amorphous InGaZnO4 (cooled at 270 K/ps), O atom (bonded to 1 In, 1 Ga and 2 Zn; 3.67 Å from the defect) at an O vacancy (charge 0; the missing O was bonded to 1 In and 2 Zn; nearest metals Zn at 1.7 Å, Zn at 1.7 Å, In at 2.5 Å, Ga at 3.6 Å and Zn at 3.6 Å)
functional: LAK on r²SCAN geometries
remark: such values missed their lab check; a learned potential made the glass
¹⁷O QCC (C_Q): 1.52 MHz